{"formula": "zircon terbium vanadate", "xc": "r²SCAN (on a learned potential's structures, which DFT didn't relax again where its forces were small, with any size correction from that potential's own relaxations)", "interstitial Cu migration barrier along the lowest-energy path [eV]": 0.063}